First-principles data

gas-phase dissociative electron attachment e⁻ + TeMe(vinyl) → TeMe⁻ + C2H3 by PBE0-D3(BJ)//ωB97X-D3(BJ) (remark: not checked against measurements) → thermodynamic threshold energy at 0 K 1.01 eV
gas-phase dissociative electron attachment e⁻ + MoF5(NHtBu) → MoF4(NHtBu)⁻ + F by B2GP-PLYP-D3(BJ)//ωB97X-D3(BJ) (remark: not checked against measurements) → thermodynamic threshold energy at 0 K 1.00 eV
gas-phase dissociative ionization e⁻ + InEtCl → InEt + Cl⁺ + 2 e⁻ by PBE0-D3(BJ)//ωB97X-D3(BJ) (remark: not checked against measurements) → thermodynamic threshold energy at 0 K 15.95 eV
dissociative attachment process e + HOCH2CH2OH → H⁻ + HOCHCH2OH in the gas phase, parent molecule: ethylene glycol by PBE0-D3(BJ)//ωB97X-D3(BJ) (remark: not checked against measurements) → thermodynamic threshold energy at 0 K 3.21 eV
gas-phase dissociative ionization e⁻ + tBu-dad → (CH3)3CNCHCHN + tBu⁺ + 2 e⁻, parent molecule: 1,4-di-tert-butyl-1,4-diazabutadiene by ωB97M-V//ωB97X-D3(BJ) → thermodynamic threshold energy at 0 K 9.78 eV
gas-phase dissociative electron attachment e⁻ + Hf(OMe)4 → Hf(OMe)3 + OCH3⁻ by B2GP-PLYP-D3(BJ)//ωB97X-D3(BJ) (remark: not checked against measurements) → thermodynamic threshold energy at 0 K 3.66 eV
the gas-phase dissociative ionization e⁻ + ZrOI2 → ZrOI + I⁺ + 2 e⁻ by CCSD(T)//ωB97X-D3(BJ) (remark: not checked against measurements; includes a large, rough spin-orbit shift) → thermodynamic threshold energy at 0 K 13.89 eV
gas-phase dissociative electron attachment e⁻ + Zr(MeCp)(OMe) → Zr(OMe) + MeCp⁻ by B2GP-PLYP-D3(BJ)//ωB97X-D3(BJ) (remark: not checked against measurements; spin-contaminated) → thermodynamic threshold energy at 0 K 2.94 eV
electron-impact ion-pair formation from gas-phase SiCl(NH3) producing SiCl⁻ and NH3⁺ by CCSD(T)//ωB97X-D3(BJ) (remark: not checked against measurements) → thermodynamic threshold energy at 0 K 9.73 eV
the gas-phase dissociative ionization e⁻ + InH2(NiPr2) → InH(NiPr2)⁺ + H + 2 e⁻ by B2GP-PLYP-D3(BJ)//ωB97X-D3(BJ) (remark: not checked against measurements) → thermodynamic threshold energy at 0 K 8.74 eV
gas-phase dissociative electron attachment e⁻ + nPrOH → CH3CH2CH2O + H⁻, parent molecule: 1-propanol by ωB97M-V//ωB97X-D3(BJ) (remark: not checked against measurements) → thermodynamic threshold energy at 0 K 3.57 eV
dissociative attachment process e + CrOBr3 → O⁻ + CrBr3 in the gas phase by r²SCAN-D4//ωB97X-D3(BJ) (remark: not checked against measurements) → thermodynamic threshold energy at 0 K 3.25 eV